{"compound": "monoclinic Cu2Al2SeSTe2", "space_group": "C2", "method": "HSE06", "remark": "doubtful: it includes the strain energy of another functional's geometry", "mixing enthalpy with respect to I212121 CuAlSTe and I212121 CuAlSeTe [meV per atom]": -1.143}